La₅Cu₁₉P₁₂ [P6̄2m] by r2SCAN => normalized first moment of the occupied P 3p projected density of states about EF -4.00 eV
SrSn₂Te₄ [Cmcm] by r²SCAN+rVV10 => normalized first moment of the occupied Te 5p projected density of states about EF -2.57 eV
LaNi₆As₄ [P6̄m2] by r2SCAN => normalized first moment of the occupied As 4s projected density of states about EF -12.22 eV, n(As 4p) per atom summed over filled states 3.7, normalized first moment of the occupied As 4p projected density of states about EF -4.82 eV
La₂SbTe [Pmmn] by r²SCAN+rVV10 => normalized first moment of the occupied Sb 5p projected density of states about EF -2.44 eV, n(Te 5s) per atom summed over filled states 1.6, normalized first moment of the occupied Te 5s projected density of states about EF -12.14 eV, n(Te 5p) per atom summed over filled states 4.4, normalized first moment of the occupied Te 5p projected density of states about EF -3.90 eV
CdSnSbAs [Cc] by r²SCAN+rVV10 => normalized first moment of the occupied Sb 5s projected density of states about EF -9.29 eV, n(Sb 5p) per atom summed over filled states 3.8, normalized first moment of the occupied Sb 5p projected density of states about EF -2.38 eV, n(As 4s) per atom summed over filled states 1.7, normalized first moment of the occupied As 4s projected density of states about EF -11.00 eV, n(As 4p) per atom summed over filled states 4.0
KEuGeSe₄ [P2₁/m] by r²SCAN+rVV10 => normalized first moment of the occupied Ge 4s projected density of states about EF -9.91 eV, n(Ge 4p) per atom summed over filled states 2.3, n(Se 4p) per atom summed over filled states 4.6, normalized first moment of the occupied Se 4p projected density of states about EF -2.41 eV
Hf₂CAs [P6₃/mmc] by r2SCAN => normalized first moment of the occupied As 4p projected density of states about EF -3.21 eV
Ba2USe2S2 [I4/mmm] by r²SCAN+rVV10 => normalized first moment of the occupied Se 4p projected density of states about EF -2.65 eV, n(S 3p) per atom summed over filled states 4.7, normalized first moment of the occupied S 3p projected density of states about EF -3.93 eV
La₄SiAsSe₂ [P2/m] by r²SCAN+rVV10 => normalized first moment of the occupied As 4s projected density of states about EF -10.39 eV, n(As 4p) per atom summed over filled states 3.8, normalized first moment of the occupied As 4p projected density of states about EF -2.40 eV, n(Se 4p) per atom summed over filled states 4.5, normalized first moment of the occupied Se 4p projected density of states about EF -3.98 eV
TiGeTe₃ [Pnma] by r²SCAN+rVV10 => normalized first moment of the occupied Te 5s projected density of states about EF -11.44 eV, n(Te 5p) per atom summed over filled states 4.3, normalized first moment of the occupied Te 5p projected density of states about EF -3.00 eV
Fe4SnP12 [Im-3] by r2SCAN => normalized first moment of the occupied P 3p projected density of states about EF -4.19 eV
Cs₂SnAs [Pbcm] by r²SCAN+rVV10 => normalized first moment of the occupied As 4s projected density of states about EF -10.64 eV, n(As 4p) per atom summed over filled states 4.2, normalized first moment of the occupied As 4p projected density of states about EF -2.40 eV